{"formula": "am-InGaZnO4", "case": "O atom (bonded to 1 In, 1 Ga and 1 Zn; 2.75 Å from the defect) at an O vacancy holding one H (charge -1; as H on metal; the missing O was bonded to 2 Ga and 1 Zn; nearest metals Zn at 1.6 Å, Ga at 1.8 Å, Ga at 1.9 Å, Zn at 3.2 Å and In at 3.3 Å)", "xc": "DFT (r2SCAN)", "remark": "not checked against measurements; a learned potential made the glass; it may ionize in a larger cell; metals trap two of the electrons, and in HSE06 such forms are almost never as stable as charge +1; without the cell's charged background, about 0.2 eV higher per unit of positive charge; with the core hole its sign may differ", "O 1s binding energy shift without final-state effects, relative to the O average in the defect-free film [eV]": -0.47, "initial-state oxygen 1s core-electron binding energy minus that of the same atom without the defect [eV]": -0.20}